Calculated properties

La2CoFeO6 (R-3)
functional: r2SCAN+U shifted to the HSE06 gap
static refractive index n(0): 2.36
optical dielectric constant: 5.56
real part of the complex refractive index at 589 nm: 2.48
long-wavelength refractive-index anisotropy: 0.048
refractive-index anisotropy at 589 nm: 0.054
reciprocal dispersive power: 14

Ir₃Mg₂NiSi₄ (P-4m2)
functional: r2SCAN
N(EF) with SOC: 0.38 per eV per atom
cohesive energy per atom with spin-orbit coupling (SOC): 5.22 eV per atom

In₂Pd₂RhSnY₃ (Amm2)
functional: r2SCAN
remark: metallic, and in good metals electrons carry most of the heat
Pugh's ductility index (B/G): 2.83
longitudinal wave speed cL: 4.30 km/s
transverse sound velocity: 2.11 km/s
mean acoustic wave velocity: 2.37 km/s
θD: 254 K
minimum lattice thermal conductivity: 0.61 W m-1 K-1

Zn3TeS2 (Cc)
functional: HSE06
calculated minimum vertical gap between the valence and conduction bands: 2.58 eV
calculated electronic band gap Eg with SOC included: 2.47 eV
calculated spin-orbit-corrected direct band-gap energy: 2.47 eV

Sr3Ga4Si2 (C2/m)
functional: r2SCAN
reflectivity (450 nm): 42 %
reflectivity (550 nm): 45 %
reflectivity (633 nm): 41 %
reflectivity (650 nm): 40 %

Ga₄IrLa₂Rh₃ (P-4m2)
functional: r2SCAN
Ir 5d orbital occupancy per atom: 8.0
DOS-weighted average of E − EF over occupied Ir 5d states: -2.69 eV
Ga 4s orbital occupancy per atom: 1.1
DOS-weighted average of E − EF over occupied Ga 4s states: -6.88 eV
Ga 4p orbital occupancy per atom: 2.0
DOS-weighted average of E − EF over occupied Ga 4p states: -3.03 eV

C₈H₁₆N₆S₂ (C2/c)
functional: r2SCAN+rVV10
conduction-band effective mass: 2.40 m0

K₂Se₆Tc₃ (C2/c)
functional: HSE06
calculated energy gap: 1.61 eV

As₂NiSc₂ (P6₃mc)
functional: r2SCAN
CIE L*: 72
colour parameter a*: -1
b* value: 2
metric chroma C*ab: 3

Sc4As2TeSe (P2/m)
functional: r2SCAN
C46: 17.3 GPa

CaO₃Pt (R-3)
functional: r2SCAN shifted to the HSE06 gap
photon energy at which the direct absorption coefficient reaches 1 μm⁻¹: 3.46 eV
calculated absorption onset energy minus bandgap: 0.03 eV
photon energy at which the direct absorption coefficient reaches 10 μm⁻¹: 3.73 eV
α at 589 nm (direct transitions only): 0.00 per μm
ideal PCE at 0.5 μm absorber thickness (direct transitions only): 1.4 %

Gd₂LiO₆Rh (P2₁/c)
functional: r2SCAN
worst-axis ρ0λ: 238 ×10⁻¹⁶ Ω m²
current spin polarisation P: 100 %

Ca₄Cu₃In (Pmm2)
functional: r2SCAN
unscreened intraband plasma energy: 3.94 eV
smallest eigenvalue of the unscreened plasma frequency tensor: 3.06 eV
lowest-energy plasmon: 10.45 eV
plasmonic FOM (−Re ε/Im ε) at 633 nm: 1.2
αs (opaque sample): 30 %
luminous transmittance T_lum for a 10 nm thin film: 46 %

Li4ZnF7 (Cm)
functional: r2SCAN
Li–F nearest-neighbor distance: 1.80 Å
Zn–F nearest-neighbor distance: 1.86 Å

NaMn2Cr3S8 (R3m)
functional: r2SCAN
avg. Bader charge (Na): 0.83 e
avg. Bader charge (Mn): 1.30 e
avg. Bader charge (Cr): 1.42 e
avg. Bader charge (S): -0.96 e

CaIn₅PdPt (Imm2)
functional: r2SCAN
ε1 at 633 nm: -12
Im(ε) at 633 nm: 22